Compound	Space group	Functional	E<sub>f</sub> [eV/atom]	expt.
CsBa6Zr7O21	P2/m	r2SCAN	-3.46	-
ZrO<sub>2</sub>	R-3	r2SCAN	-3.62	ZrO2 (phase not stated): formation enthalpy -1095 kJ/mol (298 K)
AlZr<sub>3</sub>Ti<sub>5</sub>WO<sub>20</sub>	P-1	r2SCANh	-3.34	-
Cs<sub>2</sub>NaY<sub>4</sub>CuTa<sub>8</sub>O<sub>28</sub>	C2	HSE06	-2.98	-
MgZn5O6	P31m	HSE06	-1.74	-
AgAu<sub>2</sub>Sc<sub>2</sub>InO<sub>6</sub>	C2/m	r2SCAN	-2.03	-
stillwellite-type BaBAsO<sub>5</sub>	-	r2SCAN	-2.38	-
La<sub>2</sub>CoAlO<sub>6</sub>	R-3	r2SCAN	-3.09	-
Li<sub>15</sub>Al<sub>16</sub>O<sub>32</sub>	R-3m	r2SCAN	-2.93	-
Y<sub>4</sub>Sb<sub>3</sub>O	C2/m	r2SCAN	-1.56	-
Li<sub>2</sub>Ga<sub>2</sub>Ge<sub>2</sub>Si<sub>8</sub>Se<sub>3</sub>	P-3m1	r2SCAN+rVV10	-0.37	-
CrTe<sub>2</sub>	P3m1	r2SCAN+rVV10	-0.33	-